Simulation summary

compound; symmetry; case; functional; remark; HSE06 hydrogen interstitial migration energy for three-dimensional diffusion [eV]
K2MoO4; Fd-3m; ion: H, by: interstitial, directions: 3; a search for hops corrected in HSE06 (with a learned potential, which alone relaxed some or all structures); -; 0.22
rhombohedral praseodymium orthoaluminate; -; ion: H, by: interstitial, directions: 3; a search for hops corrected in HSE06 (with a learned potential, which alone relaxed some or all structures); -; 0.34
scheelite lutetium vanadate; -; ion: H, by: interstitial, directions: 3; a search for hops corrected in HSE06 (with a learned potential, which alone relaxed some or all structures); -; 0.60
alpha-molybdic oxide; -; ion: H, by: interstitial, directions: 3; a search for hops corrected in HSE06 (with a learned potential, which alone relaxed some or all structures); -; 0.42
Fe(SO4)F; C2/c; -; HSE06 (on a learned potential's structures, which DFT didn't relax again where its forces were small, with any size correction from that potential's own relaxations, and in HSE06's lattice); -; 0.64
NaDyTi2O6; Pmn21; ion: H, by: interstitial, directions: 3; a search for hops corrected in HSE06 (with a learned potential, which alone relaxed some or all structures); -; 0.71
low-temperature 4H-strontium manganese trioxide; -; -; HSE06 (on a learned potential's structures, which DFT didn't relax again where its forces were small, with any size correction from that potential's own relaxations, and in HSE06's lattice); -; 0.90
johannsenite (CaMnSi2O6); -; -; a search for hops corrected in HSE06 (with a learned potential, which alone relaxed some or all structures); -; 0.93
Gd3Si2O8Br; Ima2; -; a search for hops corrected in HSE06 (with a learned potential, which alone relaxed some or all structures); -; 2.26
barium manganese trioxide; Pm-3m; ion: H, by: interstitial, directions: 3; HSE06 (on a learned potential's structures, which DFT didn't relax again where its forces were small, with any size correction from that potential's own relaxations, and in HSE06's lattice); here with no correction for the supercell's size; 0.75
La2MgSiO6; R-3; ion: H, by: interstitial, directions: 3; a search for hops corrected in HSE06 (with a learned potential, which alone relaxed some or all structures); -; 0.33
α-PbO2-type germanium oxide; -; ion: H, by: interstitial, directions: 3; a search for hops corrected in HSE06 (with a learned potential, which alone relaxed some or all structures); -; 1.6